DFT (r2SCAN) predicts that Ga7Pt3 in Im-3m, #229 has a net magnetic moment μ of 0.00 μB per atom.

PBEsol predicts that Si: silicon with 1 B and 1 Sn added, and 3 Si removed, in charge state −1, structure 480235 has a ΔE vs. initial structure of -0.79 eV.